Computed values

Task: estimate the DFT-LDA result for Y2Ir6AlB3 (P-6m2) (remark: doubtful: it includes the strain energy of another functional's geometry).
Answer: energy of mixing from YIr3B2 and YIr3Al2 in the P6/mmm structure 56.91 meV/atom